Computed values

CaMgAg5 (I-4m2)
functional: DFT-r2SCAN
distance between the nearest magnesium and silver atoms: 2.70 angstrom
minimum Ag–Ag interatomic distance: 2.80 angstrom
distance between the nearest calcium and silver atoms: 3.08 angstrom